Simulation summary

Within rev-vdW-DF2, a (001) slab of MgPd2 (space group Pnma, no. 62) (16.2-Å-thick slab) is found to have a vacuum work function of 4.33 eV.